[PET-MAD-S 1.6 (machine-learned potential)] ZrZn2Ge (zirconium zinc germanide) in P4/mmm: lowest optical-branch frequency at the BZ center (negative for an imaginary mode) = 86.93 cm⁻¹
[DFT (PBEsol)] CsCo2P2 (cesium cobalt phosphide) in I4/mmm, -0.8% uniaxial strain along [001]: lowest optical-branch frequency at the BZ center (negative for an imaginary mode) = 77.54 cm⁻¹
[r2SCAN meta-GGA] Al2B4As3Sb3 in P3m1, on the lattice of Ga2B4As3Sb3: lowest optical-branch frequency at the BZ center (negative for an imaginary mode) = 52.91 cm⁻¹
[r2SCAN meta-GGA] Au3AsTe4 in I-42m, +2.25% biaxial strain in the (001) plane: lowest optical-branch frequency at the BZ center (negative for an imaginary mode) = 21.98 cm⁻¹
[HISS] Ti-Nb-Ga-Al compound TiNbGaAl in Pmmm: lowest optical-branch frequency at the BZ center (negative for an imaginary mode) = 175.1 cm⁻¹
[BEEF-vdW] Mg-Hf-Ru-Pt compound MgHfRuPt in F-43m: lowest optical-branch frequency at the BZ center (negative for an imaginary mode) = 141.9 cm⁻¹
[DFT (PBEsol)] Be2Hg4TeSe5 in Cm, -1.5% biaxial strain in the (001) plane: lowest optical-branch frequency at the BZ center (negative for an imaginary mode) = 25.46 cm⁻¹
[r2SCAN meta-GGA] TlScF6 (thallium scandium fluoride) in R-3, +1.2% uniaxial strain along [0001]: lowest optical-branch frequency at the BZ center (negative for an imaginary mode) = 104.4 cm⁻¹, ⟨ε∞⟩ = 2.456, directionally averaged long-wavelength refractive index = 1.567, linear birefringence (e-ray index minus o-ray index) = 0.037
[r2SCAN meta-GGA] Al2O3 (aluminum oxide) in Pnma: lowest optical-branch frequency at the BZ center (negative for an imaginary mode) = -25.46 cm⁻¹, ⟨ε∞⟩ = 2.784, directionally averaged long-wavelength refractive index = 1.669 [expt.: Al2O3 (phase not stated): electronic permittivity 3.1 (from n squared), refractive index 1.77 (at 589 nm)]
[r2SCAN meta-GGA] InGa3Sb2As2 in R3m: lowest optical-branch frequency at the BZ center (negative for an imaginary mode) = 37.41 cm⁻¹
[PET-MAD-S 1.6 (machine-learned potential)] In3AlPSb3 in Amm2: lowest optical-branch frequency at the BZ center (negative for an imaginary mode) = 33.85 cm⁻¹
[rVV10] TaPt2SSe5 in P3m1, +1.6% biaxial strain in the (0001) plane: lowest optical-branch frequency at the BZ center (negative for an imaginary mode) = 22.08 cm⁻¹